{"formula": "gordonite (MgAl2(PO4)2(OH)2·8H2O)", "xc": "r2SCAN meta-GGA", "high-frequency dielectric constant": 2.38, "ε_ion": 3.16, "refractive index n": 1.54, "optical anisotropy Δn": 0.025, "optical reflectivity at photon energies below Eg": 0.046, "electronic dipole polarizability [Å³ per formula unit]": 24.8, "observed": "refractive index = 1.543 (gordonite, at 589 nm)"}
{"formula": "O3PbZr", "sg": "R-3, No. 148", "case": "at 600 K", "xc": "r2SCAN+rVV10", "cutoff frequency for 50% of the phonon heat transport in 100 nm grains [1/cm]": 47, "cutoff frequency for 90% of the phonon heat transport in 100 nm grains [1/cm]": 258}
{"formula": "YAuSe2", "sg": "Pmn21", "xc": "r2SCAN+rVV10 and r2SCAN", "remark": "signs depend on the cell's orientation", "piezoelectric coefficient d15 [pC/N]": 16.9, "piezoelectric coefficient d24 [pC/N]": -35.5, "piezoelectric coefficient d31 [pC/N]": 10.1, "piezoelectric coefficient d32 [pC/N]": -8.1, "piezoelectric coefficient d33 [pC/N]": 4.0}
{"formula": "CuMoO4", "sg": "Cmcm, No. 63", "xc": "r2SCAN and HSE06", "static dielectric constant ε0": 7}